Compound	Symmetry	System	Method	Result
cubic CaZrO₃	-	-	vdW-DF-cx	magnetization M 0.00 μB per atom
AlGeSe	P-3m1	-	r2SCAN+rVV10	relative mass loss Δm/m0 for the first Se removal step 44.2 %
Cs₄Fe₃I₅O₂₄	P2	-	r2SCAN+U	bulk modulus 95 GPa
CsClF₂	R-3m	-	r2SCAN+rVV10	cell volume per atom 21.0 Å³/atom
Li₂AgTaTe₄	I222	-	r2SCAN+rVV10	magnetization M 0.00 μB per atom
K₂PtI₄Br₂	I4/mmm	-	r2SCAN+rVV10	formation energy -0.95 eV/atom
GaSe₃S₃Cl₃	P-1	-	r2SCAN+D4	theoretical density 2.87 g cm⁻³
BaCaHf2O6	Pmc21	-	r²SCAN	magnetization M 0.00 μB per atom
ScBr₃	R-3	-	r2SCAN+D4	cell volume per atom 30.6 Å³/atom
K₂BaPo₂	P-3m1	-	r²SCAN	theoretical density 4.50 g cm⁻³; signed distance to the hull of all other phases (positive above) 45 meV per atom; E_coh 2.98 eV/atom
BaVN₂I	C222₁	-	r2SCAN+rVV10	cell volume per atom 22.4 Å³/atom
Ra₃PtI₄	P6₃/m	-	r2SCAN+rVV10	cell volume per atom 41.6 Å³/atom
LiCaP	Pnma	start: r²SCAN	G₀W₀@r2SCAN	lowest direct Eg^QP (G0W0 from r2SCAN) 2.59 eV; energy difference between the lowest direct and fundamental quasiparticle gaps (G₀W₀, r²SCAN starting point) 0.00 eV
K₂FeSiO₄	I-4	-	r2SCAN+U	formation energy -2.31 eV/atom
KFeI4	I41/a	-	r2SCAN+rVV10	maximum on-site magnetic moment 3.72 μB; spontaneous magnetization 0.00 T; energetic preference for ferromagnetism over the lowest-lying alternative ordering -13 meV per magnetic atom
LiSiBO₄	I-4	-	r²SCAN	bulk modulus 96 GPa
V₇Mn	Im-3m	-	GGA-PBEsol	theoretical density 6.83 g cm⁻³; total DOS at the Fermi energy 1.45 per eV per atom
Ca₂MnI₆	R-3	-	r2SCAN+rVV10	magnetization M 0.00 μB per atom
CsSnSbSe₃	Cm	-	r2SCAN+rVV10	cell volume per atom 34.7 Å³/atom
TiOSe	Pmmn	-	r2SCAN+rVV10	magnetization M 0.00 μB per atom
Tl₃AlF₆	I4/mmm	-	r²SCAN	theoretical density 7.02 g cm⁻³; signed distance to the hull of all other phases (positive above) 65 meV per atom; E_coh 4.18 eV/atom
MgAl2S4	R3m	-	r²SCAN	ε∞ (r2SCAN) 5.35
NbMo₂B₆	P6/mmm	-	r²SCAN	shear modulus 112.7 GPa; Young's modulus 301 GPa
BaPbNi2O6	P312	-	r²SCAN	formation energy -1.44 eV/atom